Q: What does GGA-PBEsol give for the RuAl(110)/O-terminated α-quartz SiO₂(0001) coincidence interface with Cl substituted on Ru sites (one solute atom per 1.26 nm², matched at 10:6 surface cells, rotated by 0°, SiO2 strained by 1.1% and -1%) (remark: the same calculation in r2SCAN missed its lab check; an idealized interface, with no sites tried inside the SiO2; the partner has distorted; the interface was relaxed in a higher electronic state; the conductor would break within itself first; the fracture surfaces are metastable; the bare oxygen-rich face may have a lower form)?
A: The change in Griffith work of interfacial separation per solute atom (Rice-Wang, negative if embrittling), solute on the RuAl fracture surface is -0.10 eV.